With r2SCAN+rVV10, we obtain for the cobalt iron selenide Co2FeSe4 [C2/m, no. 12] a net magnetic moment of 0.0 μB per atom. Calculations on the rubidium chromium titanium chloride Rb2CrTiCl6 [C2, no. 5] with r2SCAN+U+rVV10 yield a net magnetic moment of 0.0 μB per atom. With PBE, we obtain for CuSiNS [Pca21, no. 29] a net magnetic moment of 0.0 μB per atom. Calculations on KAuTe2 [P4/mbm] with HSEsol yield a net magnetic moment of 0.0 μB per atom. Calculations on the tantalum germanide Ta5Ge4 [I4/m, no. 87] with r²SCAN yield a net magnetic moment of 0.0 μB per atom. With r2SCAN+rVV10, we obtain for ordered Mg0.5Hg0.25Zn0.25Po [I-4, no. 82] a net magnetic moment of 0.0 μB per atom. With r2SCAN+U, we obtain for the strontium manganese oxide SrMn3O4 [Pmn21, no. 31] a net magnetic moment of 0.6 μB per atom. Calculations on ZnHf(BO3)2 [R3] with PBE yield a net magnetic moment of 0.0 μB per atom. Calculations on the potassium lanthanum platinum oxide KLaPt2O6 [C2/m, no. 12] with r2SCAN+rVV10 yield a net magnetic moment of 0.0 μB per atom. With r²SCAN, we obtain for elpasolite-type N2H8NaAlF6 a net magnetic moment of 0.0 μB per atom. With r²SCAN, we obtain for the scandium nickel boride ScNi2B2 [Cmmm, no. 65] a net magnetic moment of 0.0 μB per atom. Calculations on Na2CuF6 [P42/mnm] with r²SCAN yield a net magnetic moment of 0.0 μB per atom.